Computed values

Q: What does PBEsol give for Bi diffusion along the Σ5 (310)[001] symmetric tilt grain boundary in fcc Cu (remark: the same calculation in r2SCAN missed its lab check; may depend on the cell's width)?
A: The diffusion activation energy along [001], including any defect formation is 1.63 eV, the diffusion activation energy along [13̄0], including any defect formation is 1.85 eV, the minimum activation energy over directions, referenced to bulk diffusion is 0.07 eV and the E_a,gb(min) − E_a,bulk + ΔE_seg is -1.62 eV.

Task: estimate the r2SCAN result for H diffusion in bulk Ru (remark: this method missed its lab check).
Answer: activation energy of diffusion, E_a, with any defect formation energy included 0.52 eV

Q: What does PBEsol give for Ni diffusion along the Σ5(310)[001] STGB in fcc Al (remark: the same calculation in r2SCAN missed its lab check)?
A: The diffusion activation energy along [001], including any defect formation is 0.92 eV, the diffusion activation energy along [13̄0], including any defect formation is 1.50 eV, the minimum activation energy over directions, referenced to bulk diffusion is -0.71 eV and the E_a,gb(min) − E_a,bulk + ΔE_seg is -1.66 eV.

Task: estimate the r2SCAN result for O grain boundary diffusion along the Σ9 (114)[11̄0] symmetric tilt boundary in fcc Rh (remark: this method missed its lab check).
Answer: diffusion activation energy along [11̄0], including any defect formation 1.03 eV, diffusion activation energy along [221̄], including any defect formation 1.88 eV, minimum activation energy over directions, referenced to bulk diffusion -0.49 eV and E_a,gb(min) − E_a,bulk + ΔE_seg -1.73 eV

Task: estimate the PBEsol result for diffusion of fluorine along the Σ3 (112)[11̄0] symmetrical tilt grain boundary in body-centered cubic tungsten (remark: the same calculation in r2SCAN missed its lab check).
Answer: diffusion activation energy along [11̄0], including any defect formation 1.30 eV, diffusion activation energy along [111̄], including any defect formation 1.22 eV, minimum activation energy over directions, referenced to bulk diffusion 0.18 eV and E_a,gb(min) − E_a,bulk + ΔE_seg -0.84 eV

Q: What does RPBE give for Ir self-diffusion along the coincidence interface of Ir(111) with Si-terminated 3C-SiC(111) (4:3 surface unit cells, twist angle 30°, in-plane strain in SiC of 1.9% and 1.9%) (remark: the same calculation in r2SCAN missed its lab check; an idealized interface)?
A: The diffusion activation energy along [1̄01], including any defect formation is 3.55 eV, the diffusion activation energy along [12̄1], including any defect formation is 3.55 eV and the minimum activation energy over directions, referenced to bulk diffusion is -0.52 eV.

Task: estimate the r2SCAN result for Ag grain boundary diffusion along the Σ9 (221)[11̄0] symmetric tilt boundary in fcc Au (remark: this method missed its lab check).
Answer: diffusion activation energy along [11̄0], including any defect formation 0.82 eV and diffusion activation energy along [114̄], including any defect formation 0.92 eV

Q: What does r2SCAN give for diffusion of boron atoms through the body-centred cubic molybdenum lattice (remark: this method missed its lab check)?
A: The activation energy of diffusion, E_a, with any defect formation energy included is 1.28 eV.

Task: estimate the PBEsol result for Ag self-diffusion along the Σ11 (113)[1-10] symmetric tilt grain boundary in fcc Ag (remark: the same calculation in r2SCAN missed its lab check).
Answer: diffusion activation energy along [11̄0], including any defect formation 1.12 eV and diffusion activation energy along [332̄], including any defect formation 1.55 eV

Q: What does r2SCAN give for Rh self-diffusion along the coincidence interface of Rh(111) with Ti-terminated TiN(111) (16:13 surface unit cells, twist angle 13.9°, in-plane strain in TiN of -0.4% and -0.4%) (remark: this method missed its lab check; an idealized interface)?
A: The diffusion activation energy along [1̄01], including any defect formation is 3.19 eV, the diffusion activation energy along [12̄1], including any defect formation is 3.19 eV and the minimum activation energy over directions, referenced to bulk diffusion is -0.51 eV.

Q: What does PBEsol give for Ti self-diffusion in bulk hcp Ti (remark: the same calculation in r2SCAN missed its lab check)?
A: The activation energy of diffusion, E_a, with any defect formation energy included is 2.65 eV.